Zn adatom on a free-standing 1H-MoTe₂ monolayer with a V_Te2 column vacancy (top and bottom Te of the same column missing), in its adsorbed configuration by r2SCAN+rVV10 → QTAIM charge of Zn 0.18 e, m_Hirshfeld(Zn) 0.00 μB, total magnetic moment 0.0 μB, nearest-neighbor Zn–Mo distance 2.56 Å
Zn_Ti substitutional defect in amorphous Ti₃₈B₂₅N₃₇, site average by DFT-r2SCAN (remark: a learned potential made the glass) → QTAIM charge of Zn 0.81 e, V_Bader(Zn) 11.5 Å^3, m_Zn 0 μB, nearest-neighbour distance from Zn 2.02 Å
TiC in Fm-3m, added Zn atom, having taken the site of one C, which it pushed off by DFT-r2SCAN → q_Bader(Zn) -0.27 e, Zn site moment, m(Zn) 0 μB, relaxation volume ΔV_rel 17.7 Å^3, shortest Zn-C interatomic distance 2.04 Å, shortest Zn-Ti interatomic distance 2.37 Å
orthorhombic titanium monosilicide (TiSi) in Pnma, No. 62, Zn diffusion by exchange with a vacancy, Si-site substitution plus Si vacancy, b < c < a cell convention by DFT-r2SCAN → net atomic charge of Zn from Bader analysis, lowest-energy state -0.94 e, magnetic moment of Zn in the lowest-energy state 0 μB, ΔV_rel (ground state) -0.7 Å^3, nearest zinc-silicon separation in the lowest-energy state 2.38 Å, nearest zinc-titanium separation in the lowest-energy state 2.61 Å
hexagonal molybdenum phosphide (MoP) in P-6m2, No. 187, Zn_Mo defect by DFT-r2SCAN → q_Bader(Zn) 0.72 e, Zn site moment, m(Zn) 0 μB, relaxation volume ΔV_rel 3.4 Å^3, shortest Zn-P interatomic distance 2.52 Å, shortest Zn-Mo interatomic distance 3.17 Å
orthorhombic rhodium silicide (RhSi) in Pnma, No. 62, interstitial Zn (Znᵢ) diffusion, short axis b, intermediate axis a, long axis c by DFT-r2SCAN → net atomic charge of Zn from Bader analysis, lowest-energy state 0.07 e, magnetic moment of Zn in the lowest-energy state 0 μB, ΔV_rel (ground state) 15.5 Å^3, nearest zinc-silicon separation in the lowest-energy state 2.22 Å, nearest zinc-rhodium separation in the lowest-energy state 2.43 Å